Computed values

According to PBE, mercury replacing scandium in TlScS2 (P63/mmc) (+1% biaxial strain in the (0001) plane, 1/8 doping) (remark: doubtful: it includes the strain energy of another functional's geometry) has a substitution energy of 6.0 eV.
According to PBE+D3, a Si_As center in Na3AsSe3 (P213) (1 out of 4) (remark: doubtful: it includes the strain energy of another functional's geometry) has a substitution energy of 0.1 eV.
According to PBEsol, a Zr_Ti center (site 1 of 2) in MgCdTi2O6 (R3) (1 out of 8) has a substitution energy of -0.6 eV.
At the r2SCAN+SOC level, P substituting for Se in NbMoS2Se2 (P-6m2) (1 in 8) (remark: doubtful: it includes the strain energy of another functional's geometry) shows a substitution energy of 1.5 eV.
According to MACE-MPA-0 (machine-learned potential), a Te_I center in InVP2I2 (P-6m2) (1 out of 8) (remark: doubtful: it includes the strain energy of another functional's geometry) has a substitution energy of 0.5 eV.
At the MACE-MPA-0 (machine-learned potential) level, an Ag_Au center (site 1 of 2) in AuSn2In2 (C2) (1 out of 6) shows a substitution energy of 0.6 eV.
According to PBEsol, In substituting for Mg (7-fold site) in Mg3Sb2 (P-3m1) (1 in 18) has a substitution energy of 0.9 eV.
According to r2SCAN+rVV10, Bi substituting for Pb in ScPb2TaO6 (Pmm2) (1 in 8) has a substitution energy of 1.8 eV.
At the r²SCAN level, a Pb_Zr center (site 2 of 3) in HfZr5N6 (P-1) (1 out of 10) shows a substitution energy of 6.8 eV.
At the r²SCAN level, a B_C center (next to 4 Ti and 2 W) in Ti3WC2 (Ima2) (1 out of 8) shows a substitution energy of 0.7 eV.
According to WC, a N_C center in Ta2GaC MAX phase (P63/mmc) (1 out of 8) (remark: doubtful: it includes the strain energy of another functional's geometry) has a substitution energy of -0.8 eV.
According to PBE, Fe substituting for Ni in NiO (R-3m) (1 in 14) (remark: doubtful) has a substitution energy of -0.4 eV.
At the PBE level, In substituting for W in Nb3W (Fm-3m) (1 in 8) shows a substitution energy of 0.3 eV.
According to MACE-MPA-0 (machine-learned potential), a Se_Te center (site 2 of 2) in CsRbIn2Te4 (C2) (1 out of 16) has a substitution energy of -0.3 eV.
According to PET-OMat-S (machine-learned potential), a Ga_Sn center in SnSi3 (P3m1) (1 out of 9) has a substitution energy of -0.3 eV.
According to PBEsol, a N_C center in Si7C (P-1) (1 out of 4) (remark: doubtful: it relaxed to a cell whose proportions differ from the given one's by over 8%) has a substitution energy of -1.0 eV.
According to PET-OMAD-S (machine-learned potential), a Be_Ga center in zinc blende GaAs (F-43m) (1 out of 16) has a substitution energy of 0.4 eV.
At the PBEsol level, O substituting for N in Ti2CN (I41/amd) (1 in 8) (remark: doubtful: it includes the strain energy of another functional's geometry) shows a substitution energy of -1.5 eV.
At the PBEsol level, an As_O center (site 3 of 6) in Ta3NbO10 (Amm2) (1 out of 20) shows a substitution energy of 5.9 eV.
According to PET-OMAD-S+D3(BJ) (machine-learned potential), an As_Se center in HfSe2 (P-3m1) ((0001)-oriented, in-plane biaxial strain of -0.75%, 1 of 18 sites doped) has a substitution energy of 1.9 eV.
At the PBE level, a Ge_N center (next to 1 Al and 5 Sc) in Sc3AlN4 (Cmmm) (1 out of 16) (remark: doubtful: it includes the strain energy of another functional's geometry) shows a substitution energy of 7.2 eV.
At the PBEsol level, Si substituting for B (site 3 of 3) in Al2B3P5 (Cm) (1 in 9) shows a substitution energy of 0.5 eV.
According to PET-OMat-S (machine-learned potential), Mo substituting for Hf in HfZrC (Pmn21) (1 in 8) has a substitution energy of 0.6 eV.
At the SevenNet-l3i5 (machine-learned potential) level, a Si_Ga center in In3GaSe3S (P3m1) (1 out of 4) (remark: doubtful: it includes the strain energy of another functional's geometry) shows a substitution energy of 0.9 eV.
At the TPSS level, V substituting for Hf in rock-salt HfC (Fm-3m) (1 in 16) (remark: doubtful: it includes the strain energy of another functional's geometry) shows a substitution energy of 2.0 eV.
At the MACE-MPA-0 (machine-learned potential) level, a C_N center (next to 4 Hf and 2 Ti) in Hf3TiN4 (Pm-3m) (1 out of 16) shows a substitution energy of 1.3 eV.
At the PBE+D3 level, an In_Cd center in CdZn2S3 (I-4m2) (1 out of 5) shows a substitution energy of 1.1 eV.
At the PBEsol level, a Hf_Zr center (next to 2 C and 4 N) in Zr2CN (P4/mmm) (1 out of 16) shows a substitution energy of -0.1 eV.
According to MACE-MPA-0 (machine-learned potential), an In_Si center (site 6 of 13) in Ge3Si13 (Cm) (1 out of 26) has a substitution energy of 1.1 eV.
At the PBE+D3 level, Sb substituting for Ge (site 2 of 3) in Ge3Si3N8 (Pm) (1 in 6) (remark: doubtful: it includes the strain energy of another functional's geometry) shows a substitution energy of 4.0 eV.
At the PBE+D3(BJ) level, a Sc_Nb center in NbWS4 (P-6m2) (1 out of 4) shows a substitution energy of 0.1 eV.
At the LDA level, Ti substituting for Ta in TaMo4 (I4/m) (1 in 5) (remark: doubtful) shows a substitution energy of -0.2 eV.